Computed values

We ran LDA on Cd2Hg2SeTe3 in Pmm2 and found that its bulk modulus K is 49 GPa.
We ran rVV10 on AlSiS3 in C2/m and found that its bulk modulus K is 28 GPa.
We ran PBEsol on RbKNb2O6 in R3m and found that its bulk modulus K is 117 GPa.
We ran MACE-MPA-0 (machine-learned potential) on Cr5Pb in Cmmm and found that its bulk modulus K is 126 GPa.
When Sr2Au in I4/mcm is calculated with PET-MAD-S 1.6 (machine-learned potential), the bulk modulus K is 26 GPa.
When PdIrGe in P63mc is calculated with PBEsol, the bulk modulus K is 189 GPa.
We ran PBEsol on LiNi7 in Fm-3m and found that its bulk modulus K is 194 GPa.
When CaF2-type cobalt disilicide is calculated with PET-OMAD-S (machine-learned potential), the bulk modulus K is 195 GPa. Experimentally, CoSi2 (Fm-3m) has a bulk modulus of 158 GPa (298 K, 660 A film on Si(100), from fitted C11 and C12, Brillouin scattering).
When MoPd3Zn2 in P4/mmm is calculated with PBEsol, the bulk modulus K is 194 GPa.
When MgZrCd in P4/nmm is calculated with PBEsol, the bulk modulus K is 67 GPa.
When CdIn2GeSbAs3 in Cm is calculated with r2SCAN, the bulk modulus K is 55 GPa.
When K2Ba2AsP in P-4m2 is calculated with PBEsol, the bulk modulus K is 25 GPa.
We ran PBEsol on ordered Mg0.25Zn0.75Se in P-43m and found that its bulk modulus K is 61 GPa.
When V3AgCu in I4mm is calculated with PET-OMat-S (machine-learned potential), the bulk modulus K is 146 GPa.
We ran PBEsol on NbIrGa in P-62m and found that its bulk modulus K is 233 GPa.
When SrMg2H6 in P4/mmm is calculated with optB86b-vdW, the bulk modulus K is 43 GPa.
We ran PBEsol on Ti7NbC4 in R3m and found that its bulk modulus K is 148 GPa.
When Ti3CN2 in Immm is calculated with PET-OMat-S (machine-learned potential), the bulk modulus K is 255 GPa.
We ran PBEsol on Ca3CuAl3Si2 in P-62m and found that its bulk modulus K is 69 GPa.
When Rb2AgAuS2 in P-6m2 is calculated with PET-MAD-S 1.6+D3(BJ) (machine-learned potential), the bulk modulus K is 40 GPa.
We ran PBEsol on Rb5AgO2Te in P4/mmm and found that its bulk modulus K is 22 GPa.
When Mo3GaC2 in P63/mmc is calculated with PET-OMAD-S (machine-learned potential), the bulk modulus K is 213 GPa.
When ScAl2Si in I-4m2 is calculated with PBEsol, the bulk modulus K is 97 GPa.
We ran MACE-MPA-0 (machine-learned potential) on Ni2CuAl in Fm-3m and found that its bulk modulus K is 160 GPa.
When Cd4SnSiO8 in I-4 is calculated with MACE-MPA-0 (machine-learned potential), the bulk modulus K is 69 GPa.
When BaNi in P63/mmc is calculated with MACE-MPA-0 (machine-learned potential), the bulk modulus K is 33 GPa.
We ran PBE0 on MnBeZn2O4 in I-42m and found that its bulk modulus K is 156 GPa.
We ran MACE-MPA-0 (machine-learned potential) on CdIn2SiO6 in R3 and found that its bulk modulus K is 151 GPa.
When MgPtPdGe in Pmmm is calculated with MACE-MPA-0 (machine-learned potential), the bulk modulus K is 115 GPa.
We ran PBEsol on Ba2AlAsO6 in Fm-3m and found that its bulk modulus K is 166 GPa.
We ran PBEsol on ordered In0.5Al0.5Te in Pnma and found that its bulk modulus K is 20 GPa.
When In3P2As in C2/m is calculated with PET-OMAD-S (machine-learned potential), the bulk modulus K is 54 GPa.